Task: estimate the GGA-PBEsol result for a SnGe3Se3Te(0 1 0) slab (Cm) (10.1 Å film).
Answer: computed smallest direct gap 0.612 eV

Task: estimate the r²SCAN result for a Sr5O4(1 0 0) slab (I4/m) (8.2 Å film).
Answer: computed band gap 0.00 eV